Simulation summary

RPBE ΔSCF on r2SCAN+rVV10 geometries run on clean (110)-oriented RuAl surface, surface Ru atom (bonded to 6 Al and 4 Ru, and to As of the adsorbate; 0.1 Å above the adsorbate-free surface's top heavy atom) beside intact adsorbed AsH3, adsorbed at an areal density of 1.00/nm² (remark: its lab check passed, but had no case like this; at best metastable, as a reacted form is lower) finished: core-level Ru 3d5/2 binding-energy shift (relative to the substrate's own line) = 0.20 eV